| crystal | space group | system | functional | theoretical smallest direct gap [eV] | experiment |
|---|---|---|---|---|---|
| chalcopyrite AgGaS<sub>2</sub> | I-42d | - | B1WC | 2.101 | band gap = 2.7 eV (300 K, thermal gap) |
| Rh2O3(II)-type Ga<sub>2</sub>O<sub>3</sub> | - | ε<sub>biax</sub> = -0.5% in the (010) plane | AM05 | 2.819 | unstrained Ga2O3 (β, C2/m): smallest direct gap = 4.9 eV (ARPES) |